DFT results

Calculations on SbAsTe3 in P31 with r2SCAN+rVV10 yield a heat of formation of 0.00 eV per atom.
Calculations on NaCaSbO₄ in Pmc2₁ with DFT (r2SCAN) yield a heat of formation of -2.24 eV per atom.
With hybrid DFT (HSE06), we obtain for double perovskite NaBa₂IO₆ a calculated band gap E_g of 4.39 eV.
Calculations on BaCuB₂O₅ in C2 with DFT (r2SCAN) yield a mass density of 4.24 g/cm³, an energy relative to the most stable decomposition products of 17 meV/atom and a cohesive energy (E_coh) of 6.02 eV per atom.
With hybrid DFT (HSE06), we obtain for KAlH₄ in P4/nbm a calculated band gap E_g of 5.97 eV.
Calculations on Rb3VSe4 in Pnma with r2SCAN+rVV10 yield a magnetic moment of 0.00 μB per atom.
Calculations on Ba₄FeO₅ in P4/nmm with r2SCAN+U yield a heat of formation of -2.56 eV per atom.
With r2SCAN+rVV10, we obtain for Tl₆ThI₁₀ in P1̄ a mass density of 6.41 g/cm³ and a cohesive energy (E_coh) of 2.96 eV per atom.